Calculated properties

Compound; Space group; System; Functional; Remark; Result; experiment
Fe3Sn; P63/mmc; -; GGA-PBEsol; -; "density of states within about 0.4 eV of the Fermi level 0.768 states/eV per atom; spin polarisation near the Fermi level -25.58 %; largest spin moment on one atom 2.212 μB"; ordered moment 2.27 μB (D0_19, for Fe, 77 K)
Pd2NiAu; P4/mmm; -; HSE06 hybrid DFT; -; "density of states within about 0.4 eV of the Fermi level 0.361 states/eV per atom; spin polarisation near the Fermi level -39.35 %; largest spin moment on one atom 1.420 μB"; -
RbKAgP; Amm2; point defect Ca_Rb, site fraction 1/8; HSE06 hybrid DFT; -; "computed widest gap near the Fermi level 1.687 eV; computed gap between filled and empty levels 0.000 eV"; -
Mg3YZn3; P63/m; (0001) surface plane, d_slab = 6.8 Å; r²SCAN-L; -; density of states within about 0.2 eV of the Fermi level 0.642 states/eV per atom; -
ZrTiN; Pmn21; point defect O_N, site fraction 1/8; r2SCAN meta-GGA; -; substitution energy -1.6 eV; -
In4P3As; I212121; -; r2SCAN meta-GGA; -; formation energy -0.4 eV/atom; -
Ac4Cd4As3PO4; I4mm; -; r2SCAN meta-GGA; -; "density 7.922 g/cm³; mean distance to the nearest neighbour 2.608 Å; lattice constant a 6.091 Å; lattice constant c 18.96 Å; mean distance from P to its 4 nearest neighbours 2.705 Å; mean distance from As to its 4 nearest neighbours 2.770 Å"; -
Sc2C; P-3m1; Nb substituting for Sc, 1 in 18; vdW-DF-cx; doubtful: it includes the strain energy of another functional's geometry; substitution energy 0.2 eV; -
Sr2Bi2O2Se3; C2/m; point defect S_Se (10-fold site), site fraction 1/9; PET-MAD-S 1.6 (machine-learned potential); -; substitution energy -0.2 eV; -
BaCa2ScTi2O9; P-3m1; -; SevenNet-0 (machine-learned potential); -; highest zone-centre vibration of the computed cell 750.9 cm⁻¹; -
RuCo2NiAl4; C2; point defect Mn_Ru, site fraction 1/4; r²SCAN+rVV10; -; "density of states within about 0.4 eV of the Fermi level 0.321 states/eV per atom; spin polarisation near the Fermi level 24.67 %; net spin moment of the cell 7.168 μB; largest spin moment on one atom 3.210 μB"; -
Zr4AuAg; P4/mmm; -; SG4; -; computed band gap 0.0 eV; -
Hf3TiSSe7; P3m1; -; r²SCAN+D3(BJ); -; "lattice constant a 3.691 Å; lattice constant c 24.47 Å"; -
CoAg3Cu4; R3m; point defect Zn_Cu (next to 6 Ag and 6 Cu), doped with 6.25% zinc; GGA-PBEsol; -; "lattice constant a 2.687 Å; lattice constant c 51.66 Å; mean distance from the doped site to its 12 nearest neighbours 2.704 Å; change in volume per atom 0.517 %"; -
Fr2GeP2; Ibam; point defect Nb_Ge, doped with 10% niobium; r2SCAN meta-GGA; doubtful; computed widest gap near the Fermi level 0.625 eV; -
Fr2CrSe2; Ibam; Bi substituting for Cr, 1 in 6; r2SCAN meta-GGA; doubtful: it includes the strain energy of another functional's geometry; substitution energy 1.4 eV; -